DFT results

With HSE06 (relaxed in HSE06), we obtain for F_O in a-InGaZnO4 (on O site, pre-defect bond distances 1.91 Å to Ga and 2.14/2.26/2.33 Å to In, EC − EF = 0, w.r.t. ½F2 and ½O2) (remark: a learned potential made the glass; not checked against measurements; one site in one model) a formation energy at charge +1 of -0.87 eV and a formation energy at charge -1 of 1.33 eV.

Calculations on the reaction La-O + H2O → La-OH + H-O of one molecule with one La-O bond in amorphous LaAlO3 (at one 2.5 Å bond picked as typical, with the attacked La bonded to 8 O, and the leaving O to 1 Al and 3 La at angles of 92°, 98° and 104° to the bond) with r²SCAN+rVV10 (remark: a learned potential made the glass; other bonds change too; rough, as the saddle's unstable mode wasn't resolved; the attacked bond doesn't fully break; a higher saddle may lie on the way) yield a zero-point correction to ETS, with the free gas and the empty glass as reference of 0.05 eV.

With r²SCAN with semicore states, we obtain for an O atom (bonded to 2 In and 2 Ga at 1.95 to 2.28 Å) in In-Ga-O in the amorphous phase (In:Ga at. ratio 1:5) (defect-free quenched configuration #1) (remark: such values missed their lab check; a learned potential made the glass; the sign means little, as η is near 1) a ¹⁷O NMR quadrupolar coupling parameter C_Q of 1.95 MHz.

With scalar-relativistic ωB97M-V, we obtain for an isolated pair of neutral As and Cd atoms (lowest electronic state found, head-on collision, by centre-of-mass energy) (remark: not checked against measurements) a minimum interatomic separation R_min in a collision at 1000 eV of 0.645 Å and a minimum interatomic separation R_min in a collision at 3000 eV of 0.4622 Å.